First-principles data

At the rMGGAC level, LaBiFeAlO6 [R3] (remark: not the ground state) shows a hole mass (harmonic mean over directions) of 2.140 m_e and a largest spin moment on one atom of 4.189 μB.
According to r2SCAN+D3(BJ), ordered Cd₀.₂Hg₀.₄Zn₀.₄Te [#160] has a hole mass (harmonic mean over directions) of 0.118 m_e.
At the r2SCAN meta-GGA level, K2ZnSiS4 [I-4] (remark: doubtful) shows a hole mass (harmonic mean over directions) of 1.285 m_e.
At the rev-vdW-DF2 level, MgGa₂TeSe₃ [#1] shows a hole mass (harmonic mean over directions) of 0.342 m_e.